HSE06 hybrid DFT predicts that an O vacancy holding one H (charge 0; as H on metal; the missing O was bonded to 1 Ga and 3 Zn; nearest metals Ga at 1.7 Å, Zn at 2.0 Å, Zn at 2.8 Å, Zn at 3.1 Å and Ga at 3.5 Å) in Ga-Zn-O in the amorphous phase (Ga:Zn at. ratio 1:2) (remark: not checked against measurements; a learned potential made the glass; the structure isn't a minimum in HSE06; it may ionize in a larger cell) has an energy with respect to the mean of the two adjacent charge states (positive means this state is never stable) of 0.78 eV.